First-principles data

r2SCAN on r2SCAN+rVV10 geometries run on pristine (001) facet of C54-type TiSi2, surface Ti atom (bonded to 8 Si, and to C of the adsorbate; 0.1 Å above the adsorbate-free surface's top heavy atom) beside intact adsorbed BMe3, θ = 0.64 nm⁻² (remark: the thin slab distorts; the surface is metastable, as it has a lower form; a bond of the surface opens) finished: ground-state partial charge on Ti from Bader analysis = 1.32 e, Bader charge of Ti with the core hole (hole charge included) = 0.93 e
r2SCAN on r2SCAN+rVV10 geometries run on hydroxylated anatase TiO2(001), with 4.7 terminal OH per nm², surface Ti atom (bonded to 5 O and H; 1.7 Å below the adsorbate-free surface's top heavy atom) beside intact adsorbed trisilylamine, coverage 0.78 per nm² (remark: the real surface's full reconstruction is left out) finished: ground-state partial charge on Ti from Bader analysis = 2.29 e, Bader charge of Ti with the core hole (hole charge included) = 2.06 e
r2SCAN on r2SCAN+rVV10 geometries run on pristine titanium (0001) substrate, surface Ti atom (bonded to 9 Ti, and to S of the adsorbate; 0.1 Å below the adsorbate-free surface's top heavy atom) beside reacted EtSH (split into C2H5S (on Ti) and H (on Ti)), θ = 0.84 nm⁻² (remark: other products may be lower) finished: ground-state partial charge on Ti from Bader analysis = -0.12 e, Bader charge of Ti with the core hole (hole charge included) = -0.64 e
r2SCAN on r2SCAN+rVV10 geometries run on bare TiN(100) surface, surface Ti atom (bonded to 5 N, and to Ga of the adsorbate; 0.1 Å below the adsorbate-free surface's top heavy atom) beside intact adsorbed GaCl3, θ = 0.86 nm⁻² (remark: partly dissociated, with a bond stretched by over 18%; at best metastable, as a reacted form is lower) finished: ground-state partial charge on Ti from Bader analysis = 1.81 e, Bader charge of Ti with the core hole (hole charge included) = 1.43 e